Simulation summary

Crystal & Space group & System & Method & Shortest interatomic distance to Cu at the core in charge state -1 [Å] & net atomic charge of Cu at the dislocation core from Löwdin population analysis, charge state -1 [e] & Lowest-energy site to core center distance (q = -1) [Å] & Excess Voronoi volume of its most stable site in the clean dislocation core, for charge state -1 [%] \\
\hline
aluminum antimonide (AlSb) & F$\bar{4}$3m, No. 216 & copper interstitial at the Sb-core 30-degree Shockley partial, Burgers vector 1/6⟨112⟩, line along ⟨110⟩, glide plane (111), core structure: glide set, with its core atoms paired along the line, one defect per 17.5 Å of line & r²SCAN & 2.50 & 0.61 & 1.3 & 3.1 \\